## a-Zn2SiO4, reaction Si-O + NH3 → Si-NH2 + H-O of one molecule with one Si-O bond, at one 1.65 Å bond picked for a low product, with the attacked Si bonded to 4 O, and the leaving O to 1 Si and 2 Zn at angles of 119° and 123° to the bond, at the transition state
r2SCAN+rVV10 results
remark: a learned potential made the glass; other bonds change too
Si(attacked)–O(leaving) distance: 2.31 Å
Si–N_mol distance at the attacked Si: 1.80 Å
d(N_molecule–H_transferred): 1.02 Å
r(leaving O···transferred H): 1.82 Å

## amorphous silicon oxycarbide with 9% C and no H (modelled as Si42C10O64), reaction Si-O + H2S → Si-SH + H-O of one molecule with one Si-O bond, at one 1.68 Å bond picked for a low transition state, with the attacked Si bonded to 3 O and 1 C, and the leaving O to 2 Si at an angle of 125° to the bond, with the molecule beside it, before it reacts
r2SCAN+rVV10 results
remark: the glass is a bond-switching model
Si(attacked)–O(leaving) distance: 1.68 Å
Si–S_mol distance at the attacked Si: 4.55 Å
d(S_molecule–H_transferred): 1.34 Å
r(leaving O···transferred H): 3.18 Å

## amorphous Na2Si2O5, reaction Si-O + HF → Si-F + H-O of one molecule with one Si-O bond, at one 1.67 Å bond picked as typical, with the attacked Si bonded to 4 O, and the leaving O to 2 Si at an angle of 128° to the bond, in the product
r2SCAN+rVV10 results
remark: a learned potential made the glass; other bonds change too
Si(attacked)–O(leaving) distance: 3.94 Å
Si–F_mol distance at the attacked Si: 1.65 Å
d(F_molecule–H_transferred): 1.71 Å
r(leaving O···transferred H): 0.97 Å

## a-Si2N2O, reaction Si-O + CH3OH → Si-OCH3 + H-O of one molecule with one Si-O bond, reactant complex at a single typical site: bond length 1.64 Å, Si under attack with 1 O and 3 N neighbors, departing O with 2 Si neighbors and a bond angle of 128°
r2SCAN+rVV10 results
remark: a learned potential made the glass; other bonds change too
Si(attacked)–O(leaving) distance: 1.65 Å
Si–O_mol distance at the attacked Si: 3.33 Å
d(O_molecule–H_transferred): 0.98 Å
r(leaving O···transferred H): 1.61 Å

## a-La2Si2O7, reaction Si-O + HF → Si-F + H-O of one molecule with one Si-O bond, transition state for attack on a representative 1.66 Å Si–O bond, attacked Si coordinated by 4 O, leaving O by 2 Si at 118° to that bond
r2SCAN+rVV10 results
remark: a learned potential made the glass; other bonds change too; the highest of 2 saddles; the attacked bond doesn't fully break
Si(attacked)–O(leaving) distance: 1.75 Å
Si–F_mol distance at the attacked Si: 2.30 Å
d(F_molecule–H_transferred): 2.15 Å
r(leaving O···transferred H): 1.01 Å

## amorphous Y2Si2O7, reaction Si-O + NH3 → Si-NH2 + H-O of one molecule with one Si-O bond, at one 1.61 Å bond picked for a low transition state, with the attacked Si bonded to 4 O, and the leaving O to 1 Si and 2 Y at angles of 88° and 141° to the bond, with the molecule beside it, before it reacts
r2SCAN+rVV10 results
remark: a learned potential made the glass; other bonds change too
Si(attacked)–O(leaving) distance: 1.61 Å
Si–N_mol distance at the attacked Si: 3.23 Å
d(N_molecule–H_transferred): 1.03 Å
r(leaving O···transferred H): 2.35 Å

## methylated silica glass (SiCOH) with three Si atoms per methyl group (simulation cell Si30C10O55H30), reaction Si-O + HBr → Si-Br + H-O of one molecule with one Si-O bond, in the TS for cleavage of one 1.65 Å bond selected for a low saddle-point energy, between the attacked Si (bonded to 3 O, 1 C) and the leaving O (bonded to 2 Si, bond angle 122°)
r2SCAN+rVV10 results
remark: the glass is a bond-switching model
Si(attacked)–O(leaving) distance: 2.12 Å
Si–Br_mol distance at the attacked Si: 2.43 Å
d(Br_molecule–H_transferred): 2.32 Å
r(leaving O···transferred H): 0.97 Å

## a-SiO2 with OH:Si = 1:6 (Si36O75H6 cell), reaction Si-O + CH3OH → Si-OCH3 + H-O of one molecule with one Si-O bond, one 1.62 Å bond taken as typical, in a 128° Si–O–Si linkage with 4 O on the attacked Si and 2 Si on the leaving-group O, once the product has formed
r2SCAN+rVV10 results
remark: the glass is a bond-switching model
Si(attacked)–O(leaving) distance: 3.12 Å
Si–O_mol distance at the attacked Si: 1.62 Å
d(O_molecule–H_transferred): 3.58 Å
r(leaving O···transferred H): 0.97 Å

## a-ZrSiO4, reaction Si-O + NH3 → Si-NH2 + H-O of one molecule with one Si-O bond, single typical site, bond length 1.64 Å, target Si coordination: 4 O, leaving O coordination: 2 Si, bond angle at O: 120°, molecule alongside but not yet reacted
r2SCAN+rVV10 results
remark: a learned potential made the glass; other bonds change too
Si(attacked)–O(leaving) distance: 1.64 Å
Si–N_mol distance at the attacked Si: 3.43 Å
d(N_molecule–H_transferred): 1.02 Å
r(leaving O···transferred H): 2.67 Å

## amorphous SiOCN with 11% H (modelled as Si40O40N18C10H14), reaction Si-O + HBr → Si-Br + H-O of one molecule with one Si-O bond, at one 1.64 Å bond picked as typical, with the attacked Si bonded to 2 O and 2 C, and the leaving O to 2 Si at an angle of 120° to the bond, in the product
r2SCAN+rVV10 results
remark: the glass is a bond-switching model
Si(attacked)–O(leaving) distance: 4.09 Å
Si–Br_mol distance at the attacked Si: 2.28 Å
d(Br_molecule–H_transferred): 3.83 Å
r(leaving O···transferred H): 0.97 Å

## borophosphosilicate glass with three B and two P to 14 Si (modelled as Si28B6P4O75), reaction Si-O + HCl → Si-Cl + H-O of one molecule with one Si-O bond, at one 1.61 Å bond picked for a low transition state, with the attacked Si bonded to 4 O, and the leaving O to 2 Si at an angle of 140° to the bond, with the molecule beside it, before it reacts
r2SCAN+rVV10 results
remark: the glass is a bond-switching model
Si(attacked)–O(leaving) distance: 1.61 Å
Si–Cl_mol distance at the attacked Si: 3.35 Å
d(Cl_molecule–H_transferred): 1.31 Å
r(leaving O···transferred H): 3.05 Å